Within PBEsol on HSE06 geometries, a Si dangling bond (backed by two Si and one O) (charge +1; 1.0 Å into the Si from the Si/SiO2 interface at the channel's lower face; nearest its centre are Si at 0.0 Å, O at 1.6 Å and Si at 2.3 Å) in a stack of HfO2/SiO2 doped with Al on (001)-oriented Si (remark: atoms' shifts narrowly missed their lab check; one small model of the interface) is found to have an initial-state O 1s binding-energy shift caused by the defect (mean over 2 atoms 4.2 Å from the defect's centre) of 0.33 eV.
Within PBEsol on HSE06 geometries, an O vacancy (charge 0; 2.7 Å into the amorphous SiO2 from the interface; nearest its centre are Si at 1.2 Å, Si at 1.5 Å and O at 2.1 Å) in a stack of structural model 3 of SiO2 on (001)-oriented Si (remark: atoms' shifts narrowly missed their lab check; one small model of the interface) is found to have an initial-state O 1s binding-energy shift caused by the defect (one atom 3.8 Å from the defect's centre, the higher in value of 2 sorts there) of 0.04 eV and an initial-state Si 2p binding-energy shift caused by the defect (mean over 3 atoms 3.9 Å from the defect's centre) of 0.01 eV.
An O vacancy with added 2 H (charge +4; 1.6 Å into the monoclinic HfO2 from the interface; nearest its centre are O at 2.1 Å, Hf at 2.1 Å and O at 2.2 Å) in a stack of m-HfO2(001) on a-SiO2 was studied in PBEsol on HSE06 geometries (remark: atoms' shifts narrowly missed their lab check; one small model of the interface; the passivant doesn't stay bonded at the defect), where its initial-state O 1s binding-energy shift caused by the defect (one atom 2.1 Å from the defect's centre) equals 2.60 eV, its initial-state Hf 4f binding-energy shift caused by the defect (one atom 2.1 Å from the defect's centre) equals 1.51 eV, its initial-state O 1s binding-energy shift caused by the defect (one atom 2.2 Å from the defect's centre) equals 1.09 eV, its initial-state O 1s binding-energy shift caused by the defect (one atom 2.5 Å from the defect's centre) equals 2.54 eV, its initial-state O 1s binding-energy shift caused by the defect (one atom 2.7 Å from the defect's centre) equals 1.07 eV and its initial-state Hf 4f binding-energy shift caused by the defect (one atom 2.7 Å from the defect's centre) equals 1.38 eV.
Interstitial C (charge +2; 1.4 Å into the amorphous SiO2 from the interface at the Si face (0001) of 4H-SiC; nearest its centre are C at 0.0 Å, H at 1.1 Å and O at 1.2 Å) in a stack of SiO2/4H-SiC structure with polar interfaces was studied in PBEsol on HSE06 geometries (remark: atoms' shifts narrowly missed their lab check; one small model of the interface; a bond of the stack has broken), where its initial-state O 1s binding-energy shift caused by the defect (one atom 1.2 Å from the defect's centre) equals 3.84 eV, its initial-state Si 2p binding-energy shift caused by the defect (one atom 1.9 Å from the defect's centre) equals 0.83 eV, its initial-state O 1s binding-energy shift caused by the defect (one atom 2.5 Å from the defect's centre) equals 1.38 eV, its initial-state O 1s binding-energy shift caused by the defect (one atom 2.6 Å from the defect's centre) equals 1.39 eV, its initial-state Si 2p binding-energy shift caused by the defect (one atom 2.7 Å from the defect's centre) equals 1.20 eV and its initial-state O 1s binding-energy shift caused by the defect (one atom 2.7 Å from the defect's centre) equals 1.44 eV.
Within PBEsol on HSE06 geometries, an O vacancy (charge +2; 0.3 Å into the amorphous Al2O3 from the interface; nearest its centre are O at 0.2 Å, Al at 1.7 Å and Zr at 2.1 Å) in a stack of amorphous Al2O3 with an amorphous ZrO2 overlayer (remark: atoms' shifts narrowly missed their lab check; one small model of the interface; includes a wider rearrangement of the stack; atoms move off their sites; the defect has rebonded away from its first site) is found to have an initial-state O 1s binding-energy shift caused by the defect (one atom 0.2 Å from the defect's centre) of 0.02 eV, an initial-state Al 2p binding-energy shift caused by the defect (one atom 1.7 Å from the defect's centre) of 0.34 eV, an initial-state Zr 3d binding-energy shift caused by the defect (one atom 2.1 Å from the defect's centre) of 0.10 eV, an initial-state Zr 3d binding-energy shift caused by the defect (one atom 2.2 Å from the defect's centre) of 0.56 eV, an initial-state O 1s binding-energy shift caused by the defect (one atom 2.4 Å from the defect's centre, the lower in value of 2 sorts there) of -0.02 eV and an initial-state O 1s binding-energy shift caused by the defect (one atom 2.4 Å from the defect's centre, the higher in value of 2 sorts there) of 0.48 eV.
An O vacancy (charge +2; 2.5 Å into the amorphous InGa3Zn2O8 from the interface; nearest its centre are O at 2.0 Å, O at 2.1 Å and Ga at 2.2 Å) in a stack of amorphous HfO2 on amorphous InGa3Zn2O8 was studied in PBEsol on HSE06 geometries (remark: atoms' shifts narrowly missed their lab check; one small model of the interface; includes a wider rearrangement of the stack), where its initial-state O 1s binding-energy shift caused by the defect (one atom 2.0 Å from the defect's centre) equals 0.42 eV, its initial-state O 1s binding-energy shift caused by the defect (one atom 2.1 Å from the defect's centre) equals 0.77 eV, its initial-state Ga 2p binding-energy shift caused by the defect (one atom 2.2 Å from the defect's centre) equals 0.81 eV, its initial-state In 3d binding-energy shift caused by the defect (one atom 2.2 Å from the defect's centre) equals 0.80 eV, its initial-state Zn 2p binding-energy shift caused by the defect (one atom 2.3 Å from the defect's centre) equals 0.94 eV and its initial-state O 1s binding-energy shift caused by the defect (one atom 2.5 Å from the defect's centre) equals 0.57 eV.
Within PBEsol on HSE06 geometries, an O vacancy (charge 0; 5.1 Å into the amorphous Al2O3 from the interface; nearest its centre are Al at 1.4 Å, Al at 1.7 Å and Al at 1.7 Å) in a stack of amorphous InGaZn4O7 with an amorphous Al2O3 overlayer (remark: atoms' shifts narrowly missed their lab check; one small model of the interface) is found to have an initial-state O 1s binding-energy shift caused by the defect (one atom 2.7 Å from the defect's centre, the lower in value of 2 sorts there) of 0.03 eV, an initial-state O 1s binding-energy shift caused by the defect (one atom 2.7 Å from the defect's centre, the higher in value of 2 sorts there) of 0.20 eV, an initial-state O 1s binding-energy shift caused by the defect (one atom 3.0 Å from the defect's centre, the lower in value of 2 sorts there) of -0.06 eV, an initial-state O 1s binding-energy shift caused by the defect (one atom 3.0 Å from the defect's centre, the higher in value of 2 sorts there) of 0.06 eV, an initial-state O 1s binding-energy shift caused by the defect (one atom 3.2 Å from the defect's centre) of 0.02 eV and an initial-state O 1s binding-energy shift caused by the defect (one atom 3.3 Å from the defect's centre) of 0.09 eV.
An O vacancy (3.9 Å into the orthorhombic Hf0.5Zr0.5O2 from the electrode's outer plane that the polarization points away from; nearest its centre are O at 2.0 Å, O at 2.1 Å and O at 2.1 Å) in a stack of orthorhombic Hf0.5Zr0.5O2 capacitor with W(001) electrodes and 6.0 excess oxygen atoms per nm² was studied in PBEsol on r2SCAN geometries (remark: atoms' shifts narrowly missed their lab check; one small model of the interface; the stack has a lower, rebuilt form; includes a wider rearrangement of the stack), where its initial-state O 1s binding-energy shift caused by the defect (one atom 2.6 Å from the defect's centre) equals 0.02 eV, its initial-state O 1s binding-energy shift caused by the defect (mean over 2 atoms 2.8 Å from the defect's centre, the lower in value of 2 sorts there) equals 0.00 eV, its initial-state O 1s binding-energy shift caused by the defect (one atom 2.8 Å from the defect's centre, the higher in value of 2 sorts there) equals 0.05 eV, its initial-state O 1s binding-energy shift caused by the defect (one atom 2.9 Å from the defect's centre, the lower in value of 2 sorts there) equals 0.07 eV, its initial-state O 1s binding-energy shift caused by the defect (one atom 2.9 Å from the defect's centre, the higher in value of 2 sorts there) equals 0.22 eV and its initial-state O 1s binding-energy shift caused by the defect (one atom 3.0 Å from the defect's centre) equals -0.02 eV.